Calculated properties

PtNiZn3 (C2/c) by HSE12 → computed bandgap 0.00 eV